Simulation summary

BaPd4In4 (space group I4/m) / r²SCAN / ε1 at 633 nm -5.3 / absorptive part ε2 of the complex permittivity for 633 nm light 8.8
NaH2PO4 (space group P21/c) / r²SCAN / m* of holes at 17° from the normal to (100) 12 m_e / hole eff. mass (17° from c) 23 m_e